Simulation summary

r2SCAN-D4//PBE0-D3(BJ) predicts that the gas-phase reaction [ZnMeI]2 → 2 ZnMeI (remark: not checked against measurements) has a dissociation enthalpy at 298 K of 55.5 kJ/mol.

PBE0-D3(BJ) gives the gas-phase reaction [Cd(OMe)2]2 → 2 Cd(OMe)2 (remark: not checked against measurements) a dissociation enthalpy at 298 K of 140.5 kJ/mol and a reaction entropy ΔS$_r$ (298 K, 1 bar) of 159 J/(mol K).

ωB97M-V//PBE0-D3(BJ) predicts that the gas-phase reaction [Ga(SiH3)3]2 → 2 Ga(SiH3)3 (remark: not checked against measurements) has a dissociation enthalpy at 298 K of 89.6 kJ/mol, a Gibbs free energy of reaction at 298 K and 1 bar of 20 kJ/mol, a Gibbs free energy of reaction at 500 K and 1 bar of -27 kJ/mol and a Gibbs free energy of reaction at 700 K and 1 bar of -73 kJ/mol.

PBE0-D3(BJ) gives the gas-phase reaction [BCl2(NEt2)]2 → 2 BCl2(NEt2) (remark: not checked against measurements) a dissociation enthalpy at 298 K of 37.6 kJ/mol and a reaction entropy ΔS$_r$ (298 K, 1 bar) of 252 J/(mol K).

CCSD(T)//PBE0-D3(BJ) predicts that the gas-phase reaction [YCl3]2 → 2 YCl3 (remark: not checked against measurements) has a dissociation enthalpy at 298 K of 218.6 kJ/mol.

CCSD(T)//PBE0-D3(BJ) predicts that the gas-phase reaction [Sc(NHMe)3]2 → 2 Sc(NHMe)3 (remark: not checked against measurements) has a dissociation enthalpy at 298 K of 273.7 kJ/mol.

CCSD(T)//PBE0-D3(BJ) gives the gas-phase reaction [Ti(SH)4]2 → 2 Ti(SH)4 (remark: not checked against measurements) a dissociation enthalpy at 298 K of 98.3 kJ/mol.

PBE0-D3(BJ) predicts that the gas-phase reaction [Mg(NMe2)2]2 → 2 Mg(NMe2)2 (remark: not checked against measurements) has a dissociation enthalpy at 298 K of 258.5 kJ/mol and a reaction entropy ΔS$_r$ (298 K, 1 bar) of 183 J/(mol K).

ωB97M(2)//PBE0-D3(BJ) predicts that the gas-phase reaction [BHMe2]2 → 2 BHMe2 (remark: not checked against measurements) has a dissociation enthalpy at 298 K of 100.4 kJ/mol.

ωB97M(2)//PBE0-D3(BJ) predicts that the gas-phase reaction Nb3F15 → 3 NbF5 (remark: not checked against measurements) has an enthalpy of dissociation at 298 K of 193.4 kJ/mol.

r2SCAN+rVV10//PBE0-D3(BJ) predicts that the gas-phase reaction Ti2I8 → 2 TiI4 (remark: not checked against measurements) has an enthalpy of dissociation at 298 K of 14.0 kJ/mol.

ωB97M-V//PBE0-D3(BJ) gives the gas-phase reaction [Zr(SH)4]2 → 2 Zr(SH)4 (remark: not checked against measurements) a dissociation enthalpy at 298 K of 144.2 kJ/mol, a Gibbs free energy of reaction at 298 K and 1 bar of 78 kJ/mol, a Gibbs free energy of reaction at 500 K and 1 bar of 34 kJ/mol and a Gibbs free energy of reaction at 700 K and 1 bar of -9 kJ/mol.